Calculated properties

According to LDA, a SnS(110) slab (Pnma) (film thickness 5.6 Å) has an IP of 5.4 eV. When SnS (Pnma) is measured, the ionisation energy is 4.71 eV (single crystal, 300 K, XPS). At the HSE03 level, the (010) surface of SnGeSiN4 (P21/m) (7.9 Å film) shows an IP of 6.2 eV. According to PBEsol, the (11-20) surface of GeSi3 (R3m) (11.6 Å film, hydrogen-capped) has an IP of 4.5 eV. According to PBE, a MgZnO2(11-20) slab (R-3m) (film thickness 9.1 Å) has an IP of 4.9 eV. At the PBEsol level, the (010) surface of SnGeO4 (P21/c) (9.8 Å film) shows an IP of 7.7 eV. According to HSE06@PBE, a sheet of SbAsO4 (P21/m) (1 layer) has an IP of 7.5 eV. At the PW91 level, the (100) surface of Ga3As2Sb (C2) (12.4 Å film) shows an IP of 4.7 eV. According to PBE, a ZnSnN2(11-20) slab (R3m) (film thickness 10.2 Å) has an IP of 5.0 eV. According to PBE, a sheet of GeSb2Se4 (R3m) (1 layer) (remark: doubtful) has an IP of 5.8 eV. According to LDA, the (001) surface of rutile GeO2 (P42/mnm) (7.2 Å film) has an IP of 7.3 eV. At the HSE06@PBE level, an InGa2PAs2(100) slab (Imm2) (film thickness 4.1 Å) shows an IP of 5.7 eV. According to vdW-DF-cx, a CdHgAsI(11-20) slab (R3m) (film thickness 8.9 Å) has an IP of 4.9 eV. At the HSE06 level, the (110) surface of zinc-blende BP (F-43m) (12.8 Å film) shows an IP of 6.0 eV. At the r2SCAN level, the (010) surface of InGaPAs (Cm) (4.1 Å film) shows an IP of 5.7 eV. According to r2SCAN+D3(BJ), a 2D slab of Sn2SSe2Te (Pm) (number of layers: 1) (remark: doubtful) has an IP of 5.7 eV. According to r2SCAN, a chalcopyrite BeSnAs2(110) slab (film thickness 4.0 Å) has an IP of 5.4 eV. At the HSE06 level, a Zn5S4Te(100) slab (I-4m2) (film thickness 7.8 Å) shows an IP of 5.6 eV. At the r2SCAN level, a zinc-blende BAs(110) slab (film thickness 20.4 Å) shows an IP of 5.2 eV. At the r2SCAN level, the (0001) surface of α-Ga2O3 (R-3c) (4.5 Å film) shows an IP of 6.3 eV. According to PBE+D3(BJ), a 2D slab of Ga2TeSe (P6_3mc) (number of layers: 1) (remark: doubtful) has an IP of 5.4 eV. At the r2SCAN level, a CaH2(110) slab (Fm-3m) (film thickness 5.7 Å) shows an IP of 3.4 eV. According to PBE+D3(BJ), an InAlGa2P4(010) slab (Cm) (film thickness 9.9 Å) has an IP of 5.5 eV. According to HSE06@PBE, a CsRbF2(11-20) slab (R-3m) (film thickness 8.4 Å) has an IP of 6.9 eV. According to PBEsol, the (110) surface of cubic diamond (C) (3.8 Å thick hydrogen-passivated film) has an IP of 3.9 eV.